DFT results

At the r²SCAN level, the sodium strontium protactinium fluoride Na2SrPaF8 (I-4m2, No. 119) shows a me*[001] of 46 mₑ.

At the r2SCAN+rVV10 level, AsS (C2/m) shows an electron effective mass along b of 0.16 mₑ, an effective mass of conduction electrons along a direction inclined 17° to the reciprocal lattice vector a* of 0.50 mₑ and an electron effective mass me* at 17° from c of 1.3 mₑ.

At the r²SCAN level, BeKAsO4 (I-4, No. 82) shows an effective mass of electrons in the (001) plane of 0.58 mₑ and a me*[001] of 0.54 mₑ.

According to r2SCAN+rVV10, Cu(CO)(HSO4) (P21/c) has an electron mass 19° off the ab-plane normal of 3.1 mₑ, an electron effective mass me* at 19° from a of 4.8 mₑ and an electron effective mass along b of 6.4 mₑ.

At the r2SCAN+U+rVV10 level, MoTlHCl6 (P1, No. 1) shows an electron effective mass me* at 15° to [11−1] of 1.1 mₑ and an electron effective mass me* at 13° to [111] of 2.8 mₑ.

According to r²SCAN, the Na-Li-Y-Bi compound NaLi2YBi2 (P-3m1, No. 164) has an effective mass of electrons in the (001) plane of 0.40 mₑ and a me*[001] of 1.3 mₑ.

According to r2SCAN+rVV10, ordered BaTe0.25Se0.5S0.25 (Imma, No. 74) has an electron effective mass along a of 0.42 mₑ, an electron effective mass along b of 0.42 mₑ and a me*[001] of 0.52 mₑ.

At the r2SCAN+rVV10 level, C2H8CdCl3N (P2_1/c, No. 14) shows an electron effective mass along b of 0.76 mₑ, an electron effective mass me* at 17° to [10−1] of 0.97 mₑ and an electron effective mass me* at 4° to [101] of 1.3 mₑ.